Computed values

| Crystal | Space group | System | Theory | Remark | E<sub>form</sub> [eV per atom] |
|---|---|---|---|---|---|
| CsKNa<sub>2</sub>Au<sub>4</sub> | Pmmm | 1 + 1 superlattice | PBE | - | -0.25 |
| FeNiB<sub>2</sub> | Pmc2<sub>1</sub> | - | optB88-vdW | doubtful: it includes the strain energy of another functional's geometry | -0.30 |
| CrPI | - | sheet | LDA | - | 0.11 |
| PdPtGeSi | Pm | 2 + 2 superlattice | LDA | doubtful: it includes the strain energy of another functional's geometry | -0.57 |
| PbSnSeTe | P4/mmm | - | PBEsol | - | -0.36 |
| CeLaTa<sub>2</sub>S<sub>2</sub> | P4mm | - | SevenNet-l3i5 (machine-learned potential) | - | -0.75 |
| Mo<sub>2</sub>As<sub>2</sub>O | R-3m | - | LDA | - | -0.25 |
| Ti2FeNiSn2 | P-4m2 | 1 + 1 superlattice | PBE | - | -0.32 |
| TaNbW<sub>2</sub>Ge<sub>2</sub>Si<sub>6</sub> | Pm | 1 + 1 superlattice | MS2 | doubtful: it includes the strain energy of another functional's geometry | -0.24 |
| Mo2Ni2Cu2AlIr | Pmmm | 1 + 1 superlattice | PET-OMat-S (machine-learned potential) | - | 0.03 |
| ZnIn2S4 | - | sheet | PET-MAD-S 1.6 (machine-learned potential) | doubtful: it includes the strain energy of another functional's geometry | -0.76 |
| CrFeTe2 | Pmma | 1 + 1 superlattice | SevenNet-l3i5 (machine-learned potential) | not the ground state | 0.02 |
| Ga<sub>2</sub>NP | P3m1 | - | PBE | - | -0.18 |
| TiCrCoNiSb<sub>2</sub> | R3m | 1 + 1 superlattice | SevenNet-l3i5 (machine-learned potential) | - | -0.32 |
| AgCuIn<sub>2</sub>Se<sub>4</sub> | I-4 | - | AM05 | - | -0.37 |
| ZrTiN<sub>2</sub> | C2/m | - | MACE-MPA-0 (machine-learned potential) | - | -1.70 |
| Ge<sub>4</sub>S<sub>2</sub>TeSe | Pm | 1 + 1 superlattice | PBEsol | - | -0.22 |
| In<sub>2</sub>PAs | P-4m2 | - | PBE | - | -0.23 |
| BaCaAl4Pb2Si2 | P3m1 | 1 + 1 superlattice | r2SCAN | doubtful: it includes the strain energy of another functional's geometry | -0.24 |
| AgAuPdSn | Pmn21 | - | PBEsol | - | -0.24 |
| LaCo<sub>2</sub>Ge<sub>2</sub> | I4/mmm | - | r2SCAN | doubtful: it includes the strain energy of another functional's geometry | -0.52 |
| Pb<sub>4</sub>C<sub>2</sub>SiGe | Pm | 2 + 2 superlattice | PBEsol | - | 1.04 |
| Mn<sub>6</sub>Zn<sub>2</sub>CN | P4/mmm | - | MACE-MPA-0 (machine-learned potential) | - | -0.18 |
| Hg<sub>2</sub>SSe | P3m1 | - | r2SCAN | doubtful: it includes the strain energy of another functional's geometry | -0.26 |
| SnPbSTe | Pm | 1 + 1 superlattice | PBE | - | -0.36 |
| MoNiCuAl | Pmmm | - | PET-OMat-S (machine-learned potential) | - | -0.05 |
| HfMoSi4TiW | Pmm2 | 1 + 1 superlattice | PBE | doubtful: it includes the strain energy of another functional's geometry | -0.28 |
| RbYF<sub>4</sub> | R-3m | - | LDA | - | -4.09 |
| Al2As3GaInSb | P1 | 1 + 1 superlattice | PBE | doubtful: it includes the strain energy of another functional's geometry | -0.31 |
| Cu2Sb-type MnAlGe | P4/nmm | - | PBEsol | - | -0.24 |
| SrEuTl<sub>4</sub> | P-6m2 | 1 + 1 superlattice | LAK | doubtful: it includes the strain energy of another functional's geometry | -0.16 |
| CuNiInSb | P2<sub>1</sub> | 2 + 2 superlattice | SevenNet-0 (machine-learned potential) | - | -0.09 |